crystal	space group	method	bulk modulus [GPa]
monoclinic Fe2CoPt3	P2/m	EAM (force field)	220
trigonal TlMnVCl6	P312	SevenNet-0 (machine-learned potential)	24
orthorhombic LaYPd2In4	Amm2	MACE-MPA-0 (machine-learned potential)	75
tetragonal Sc4CS3	I4/mmm	SevenNet-l3i5 (machine-learned potential)	103